Calculated properties

Formula	Case	Method	Restoring force on the titanium atom at t = 111.95 fs [eV/Å]	Restoring force on the titanium atom at t = 142.83 fs [eV/Å]
initially bare TiN(100), then modified (N replaced by O: 8.4 per nm²)	recoil ejection of Ti from the surface, kick along the outward normal to the Ti atom, which has 2 Ti-N and 3 Ti-O bonds to the surface and lies 0.36 Å below the highest atom, 0.71 nm² cell at 0 K, one trajectory after a recoil of 6.922 eV	r²SCAN molecular dynamics	0.56	0.24